DFT results

According to mBEEF, W2OsTe4 (space group P-1) has a m<sub>e</sub>* of 0.72 m_e.

At the DFT (r2SCAN) level, Mg<sub>4</sub>Hg<sub>2</sub>SSe<sub>5</sub> (space group Cm) shows a m<sub>e</sub>* of 0.19 m_e.

According to r2SCAN+D3(BJ), a nanosheet of Bi<sub>2</sub>SSeI<sub>2</sub> (space group Pm) (3L) has a m<sub>e</sub>* of 0.26 m_e.

According to HISS, Ca<sub>6</sub>S<sub>2</sub>OCl<sub>6</sub> (space group P-31m) has a m<sub>e</sub>* of 0.73 m_e.

At the DFT (r2SCAN) level, Hf2ZrNiPd3As4 (space group Cm) shows a m<sub>e</sub>* of 0.51 m_e.

At the DFT (PBEsol) level, Rb<sub>2</sub>Cs<sub>2</sub>OBr<sub>2</sub> (space group I4/mmm) shows a m<sub>e</sub>* of 0.36 m_e.

At the DFT (r2SCAN) level, Al<sub>8</sub>P<sub>5</sub>BiAs<sub>2</sub> (space group Pm) shows a m<sub>e</sub>* of 0.28 m_e.

According to SOGGA, NaK<sub>3</sub>Cs<sub>2</sub>I<sub>6</sub> (space group Cm) has a m<sub>e</sub>* of 0.33 m_e.